{"formula": "Rh3Te4", "sg": "Fd-3m", "xc": "r2SCAN", "11 component of the elastic stiffness tensor in Voigt notation [GPa]": 117, "12 component of the elastic stiffness tensor in Voigt notation [GPa]": 96.0, "44 component of the elastic stiffness tensor in Voigt notation [GPa]": 26.4}